Within LDA on r2SCAN+rVV10 geometries, a free-standing (001) film of 8 cation layers cut from polar orthorhombic (Pca21) ZrO2 (polar axis c, with 1 × (F⁻ added on the positive face and O replaced by F on the negative face) per 27 Å² cell) (remark: not checked against measurements; rough, as the bare film leaves this phase) is found to have an energy change relative to the clean slab per surface charge pair added, with HF uptake and H2O release (negative if favourable) of -2.456 eV.

Within LDA on r2SCAN+rVV10 geometries, a vacuum-separated HfO2 (110) slab containing 6 cation planes and constructed from the tetragonal structure (space group P42/nmc) (indexed in a 3.6 × 3.6 × 5.2 Å basis, double-sided H2O adsorption, 2 per side per 26 Å² cell) (remark: the same calculation in r2SCAN+rVV10 missed its lab check; it may have no barrier to the lower form; the bare film was held to its symmetry; only metastable) is found to have a ΔE per adsorbed H2O with respect to the clean film (negative when adsorption is favored) of -2.378 eV.

Within r2SCAN on r2SCAN+rVV10 geometries, a free-standing Hf0.5Zr0.5O2 slab (parent phase: polar orthorhombic Pca21, orientation: (011), cation layers: 8) (2 Cl in place of one O at a substitution density of 1 per 37 Å² on each surface, polar axis [001], Hf and Zr occupying alternate planes, face polarity assigned from the original cut) (remark: not checked against measurements; the film left that phase as it relaxed, and what it became depends on the search; rough, as the bare film leaves this phase) is found to have a total-energy change per oxygen atom of the bare film replaced by 2 Cl, with uptake of HCl and release of H2O (exothermic if negative) of -1.578 eV.